Calculated properties

Formula  Symmetry  Functional  Remark  Formation energy from the elements [eV per atom]  experiment
trigonal CrPtSe<sub>2</sub>  P-3m1, trigonal  PBE  -  -0.15  -
tetragonal Pb<sub>2</sub>HfSnO<sub>6</sub>  I4mm, tetragonal  PBEsol  -  -2.08  -
Cu2Te  I41/amd  RPBE  -  0.12  Cu2Te (phase not stated): formation enthalpy -41.8 kJ/mol (298.15 K)
tetragonal Pt<sub>8</sub>In<sub>2</sub>Se  P4/mmm, tetragonal  PET-OMat-S (machine-learned potential)  -  -0.23  -
rhombohedral YSc<sub>2</sub>GaN<sub>4</sub>  R-3m, rhombohedral  PBEsol  -  -1.49  -
TiO2  Fd-3m  LDA  doubtful  -3.18  TiO2 (phase not stated): formation enthalpy -944.7 kJ/mol (298 K)
Sn5Ge7  Cm  PBEsol  -  0.09  -
paraelectric LiNbO3  R-3c  PBE  doubtful: it includes the strain energy of another functional's geometry  -2.56  LiNbO3 (R3c): formation enthalpy -1338 kJ/mol
anatase-type ZrO<sub>2</sub>  I4<sub>1</sub>/amd, tetragonal  r2SCAN  -  -3.76  ZrO2 (phase not stated): formation enthalpy -258.2 kcal/mol (298 K)
orthorhombic PtGe<sub>2</sub>  Pnnm, orthorhombic  SCAN  doubtful: it includes the strain energy of another functional's geometry  -0.48  -
orthorhombic Sc<sub>3</sub>Zr<sub>2</sub>N<sub>3</sub>O<sub>4</sub>  Immm, orthorhombic  LDA  doubtful: it includes the strain energy of another functional's geometry  -2.64  -
orthorhombic Hf<sub>3</sub>SiO<sub>4</sub>  Imm2, orthorhombic  r2SCAN  doubtful: it includes the strain energy of another functional's geometry  -2.22  -